DFT results

[HSE06-D3(BJ)//r²SCAN+rVV10] α-cristobalite SiO2(101) with single silanols (one OH per surface Si) at 4.9 per nm², reaction O-H* + SiMe3(OMe) → O-SiMe2(OMe)* + CH4 (first ligand exchange), A = 1.63 nm² per surface cell (remark: not checked against measurements): adsorption energy before reaction (negative if bound) = -0.86 eV, reaction energy (from the separated reactants to the separated products) = -1.89 eV, reaction energy (from the separated reactants to the adsorbed products, before desorption) = -2.08 eV, desorption energy of the gaseous product = 0.19 eV
[B2GP-PLYP-D3(BJ)//ωB97X-D3(BJ)] gas-phase dissociative ionization e⁻ + FeCp(SiH3)(CO) → FeCp(SiH3)⁺ (rearranged) + CO + 2 e⁻ (remark: not checked against measurements; spin-contaminated): thermochemical threshold energy at 0 K = 8.44 eV
[LAK on r²SCAN geometries] amorphous InGaZnO4 (cooled at 270 K/ps), O atom (bonded to 4 In at 2.10 to 2.48 Å), defect-free, quenched sample 8 (remark: such values missed their lab check; a learned potential made the glass): quadrupole coupling C_Q of ¹⁷O = -1.45 MHz
[ωB97M-V//ωB97X-D3(BJ)] gaseous CH3NHC(CH3)CHCO (remark: not checked against measurements; a ground state's spin is unsure): adiabatic electron affinity = 0.08 eV
[r²SCAN+rVV10] a free-standing (010) film of 6 cation layers cut from antipolar orthorhombic (Pbca) HfO2, indexed on a 10.0 × 5.2 × 5.0 Å cell, bare (remark: not checked against measurements): spacing between cation layers 1 and 2 (counted from the surface, mean of both faces) = 2.498 Å, spacing between cation layers 2 and 3 (counted from the surface, mean of both faces) = 2.621 Å, spacing between cation layers 3 and 4 (counted from the surface, mean of both faces) = 2.614 Å
[DD-r²SCAN] c-silicon, Ca interstitial, spin-polarized, total moment 0 μB at charge state +2 and 1 μB at charge state +1 (remark: such values missed their lab check): vertical emission energy if radiative (electron capture at charge +2) = 0.29 eV, vertical photoionization energy (electron release from charge +1) = 0.34 eV, vertical emission energy if radiative (hole capture at charge +1) = 0.81 eV, vertical photoionization energy (hole release from charge +2) = 0.86 eV
[RPBE] single molybdenum adatom on Co(0001) whose surface layer is a quarter Zn (remark: the added element's arrangement is assumed): energy change on exchange with a surface atom = -1.167 eV
[optB88-vdW//r²SCAN+rVV10] pristine TiN(100), reaction Ru(tmm)(CO)3 → RuC7H6O3* (in which its C bonds to the surface's N; Ru(tmm)(CO)3 = tricarbonyl(trimethylenemethane)ruthenium), A = 1.16 nm² per cell (remark: r2SCAN+rVV10 missed its lab check on barriers): activation barrier (from the adsorbed state) = 0.59 eV, transition-state energy (relative to the separated reactants) = -0.67 eV
[r²SCAN+rVV10] AlN(0001) with OH (θ = 3/4) and H2O (θ = 1/4) coadsorbed on separate top-layer Al atoms, surface O atom (bonded to 2 H and Al; donating an H bond to Cl, donating an H bond to O; 0.1 Å below the adsorbate-free surface's top heavy atom) beside reacted HfCl4 (split into Cl3Hf (on O) and Cl (with no bond to the surface)), adsorption density 1.00 nm⁻² (remark: the slab has an unscreened polarization field; the surface is metastable, as it has a lower form; other products may be lower): shortest bond length O-H = 1.02 Å, longest bond length O-H = 1.05 Å, bond length O-Al = 1.79 Å, hydrogen-bond length from H to its acceptor (donated to O) = 1.44 Å, hydrogen-bond length from H to its acceptor (donated to Cl) = 1.85 Å
[PBEsol on r²SCAN+rVV10 geometries] (Y_Hf, V_O) defect pair at the 180° domain wall parallel to (110) in the polar orthorhombic Pca2₁ phase of HfO2, with the tetragonal pattern reversed and the polar layers in register, charge +1, defect at (0, 0, 0) and (0.25, -0.25, 0.25) of the non-polar parent's cell, 3-fold O site, one defect per 73 Å² of wall, wall moving with oxygen crossing the cation plane (remark: not checked against measurements; depends on the cell's width; an upper bound; uncorrected for its images' field, which can attract the wall): barrier for the wall to step through the defect (easier direction) = 0.189 eV, barrier for the wall to step through the defect (harder direction) = 1.109 eV, highest overall climb for the wall to pass the defect (easier direction) = 1.277 eV, highest overall climb for the wall to pass the defect (harder direction) = 1.278 eV
[harmonic transition-state theory on optB88-vdW//rev-vdW-DF2] CH2CHCHCH2O* dissociation to CH2CHCHCHO* + H* at the (0001) surface of ruthenium (remark: the same calculation in rev-vdW-DF2 missed its lab check on barriers): log10 of the forward rate constant in s⁻¹ (200 °C) = 9.1, log10 of the forward rate constant in s⁻¹ (300 °C) = 9.8, log10 of the forward rate constant in s⁻¹ (400 °C) = 10.3, log10 of the backward rate constant in s⁻¹ (300 °C, per site at unit coverages) = 5.0
[PBEsol on r²SCAN+rVV10 geometries] Sc_Al substitutional defect at the 180° DW on (10-10) in wz-AlN, zigzag inversion domain boundary (IDB*), charge state q = 0, one defect per 93 Å² of wall, planar wall motion (remark: not checked against measurements): barrier for the wall to step through the defect (easier direction) = 2.813 eV, barrier for the wall to step through the defect (harder direction) = 2.928 eV, highest overall climb for the wall to pass the defect (easier direction) = 2.954 eV, highest overall climb for the wall to pass the defect (harder direction) = 2.971 eV, barrier for the same area of wall without the defect = 2.868 eV
[transition-state theory on optB88-vdW//r²SCAN+rVV10] amorphous Si3N4 with 4.3 NH2 and 4.3 NH per nm², carrying the product of N-H* + MoF6 → N-MoF5* + HF, reaction MoF5* + H2 → MoHF4* + HF, 1.16 nm² cell, gas at 10 Pa (remark: not checked against measurements; its edge-sharing tetrahedra may be unusually reactive; one patch of a glass that a learned potential made; the precursor's own reaction is doubtful; the slab has a lower form): Arrhenius activation energy of desorption of the gaseous product (250 °C) = 0.60 eV, log10 of the rate constant of desorption of the gaseous product in s⁻¹ (250 °C) = 9.9
[r²SCAN+rVV10] Ge-doped t-Hf0.25Zr0.75O2 (P42/nmc, 6.25% Ge on cation sites), 0 GPa, Zr23Hf7Ge2O64 quasirandom supercell, single configuration: density = 7.030 g/cm³
[r²SCAN-D4//ωB97X-D3(BJ)] the gas-phase ligand exchange GaF3 + Si2H6 → GaHF2 + SiH3SiH2F (remark: not checked against measurements): reaction enthalpy at 298 K = -62.0 kJ/mol
[PBE0-D3(BJ)//ωB97X-D3(BJ)] the gas-phase dissociative electron attachment e⁻ + Ru(CO)4(NCMe) → Ru(CO)4⁻ + MeCN, NCMe: acetonitrile (remark: not checked against measurements): thermochemical threshold energy at 0 K = -1.04 eV
[rev-vdW-DF2] reaction C2* → 2 C* on Si-terminated TiSi(210) (axes b < c < a) (remark: not checked against measurements; the surface itself rearranges): reaction energy (each species adsorbed separately) = 0.84 eV
[transition-state theory with Eckart tunneling on ωB97M-V//ωB97X-D3(BJ)] gas-phase ligand exchange Mo(CH2CHCH2)Cp(CO)2 + AlH3 → MoH(CH2CHCH2)(CO)2 + AlH2Cp (remark: not checked against measurements; in ωB97M-V at 300 °C it's limited by the products' separation, so only an upper bound): log10 of the reaction probability per collision (100 °C, high-pressure limit) = -25.7, log10 of the reaction probability per collision (200 °C, high-pressure limit) = -19.6, log10 of the reaction probability per collision (300 °C, high-pressure limit) = -15.6, log10 of the reaction probability per collision (400 °C, high-pressure limit) = -12.8
[r2SCAN] amorphous In-Zn oxide (In:Zn = 5:1), O atom (bonded to 3 In and 1 Zn; 3.29 Å from the defect) at an O vacancy (charge +2; the missing O was bonded to 2 In and 1 Zn; nearest metals In at 1.9 Å, Zn at 2.0 Å, In at 2.2 Å, In at 3.0 Å and In at 3.2 Å) (remark: such values missed their lab check; a learned potential made the glass; the structure isn't a minimum in HSE06): quadrupole coupling C_Q of ¹⁷O = 2.46 MHz, field-gradient asymmetry η = 0.53
[HSE06 on r²SCAN geometries] amorphous In-Ga oxide (In:Ga = 1:5), O atom (bonded to 3 In and 1 Ga; to 2 In and 1 Ga without the defect; 2.48 Å from the defect) at interstitial H (charge -1; as H on metal; nearest metals Ga at 1.6 Å, In at 2.5 Å, Ga at 3.0 Å, Ga at 3.2 Å and Ga at 3.5 Å) (remark: such values missed their lab check; a learned potential made the glass; usually not the lowest form at this charge): quadrupole coupling C_Q of ¹⁷O = 1.53 MHz
[r²SCAN+rVV10] SiH2I2 on clean RuAl(110), undissociated, 1.00 molecules/nm² (remark: at best metastable, as a reacted form is lower in r2SCAN+rVV10): deformation energy of the surface = 0.11 eV, deformation energy of the adsorbate = 0.03 eV, interaction energy of the deformed adsorbate and surface = -1.83 eV, nonlocal dispersion term of the adsorption energy = -0.53 eV, zero-point energy change on adsorption = 0.00 eV, highest harmonic wavenumber of the adsorbate = 2242 cm-1
[harmonic transition-state theory on r²SCAN+rVV10//rev-vdW-DF2] Al(CH3)3Cl* + MoOCl2* → Al(CH3)2Cl* + MoO(CH3)Cl2* on Mo(110) (remark: the same calculation in rev-vdW-DF2 missed its lab check on barriers; a pose with a barely broken bond is lower; close to its periodic image, so may depend on the cell's size; a lower path, on which other bonds change too, may exist; only an estimate, as no saddle converged): log10 of the forward rate constant in s⁻¹ (200 °C, per site at unit coverages) = 11.3, log10 of the forward rate constant in s⁻¹ (300 °C, per site at unit coverages) = 11.1, log10 of the forward rate constant in s⁻¹ (400 °C, per site at unit coverages) = 11.0
[transition-state theory on ωB97M(2)//PBE0-D3(BJ)] gas-phase reaction TeH(OtBu) → TeH(OH) + Me2C=CH2 (remark: not checked against measurements): log10 of the high-pressure rate constant in s⁻¹ (200 °C) = -11.1, log10 of the high-pressure rate constant in s⁻¹ (300 °C) = -6.7, log10 of the high-pressure rate constant in s⁻¹ (400 °C) = -3.6
[LDA] Pbca-phase HfO2:Sn (Sn on 3.12% of cation sites) containing uncompensated vacancies on 3.12% of O sites, 0 GPa, Hf31SnO62 quasirandom supercell, single configuration (remark: not checked against measurements): energy relative to the polar Pca21 phase = -9.6 meV per formula unit